DFT results

PBEsol predicts that the ErCo₂Si₂ (100) surface [I4/mmm, #139] (7.6 Å thick film) has a density of states within about 0.2 eV of the Fermi energy of 1.882 states/eV per atom, a spin polarization near E<sub>F</sub> of -64.86 % and a maximum local spin moment of 2.597 μB.
PBEsol predicts that the (11-20) surface of SrRhF6 [R-3m] (7.2 Å film) has a density of states within about 0.2 eV of the Fermi energy of 0.917 states/eV per atom, a spin polarization near E<sub>F</sub> of -97.72 % and a maximum local spin moment of 0.575 μB.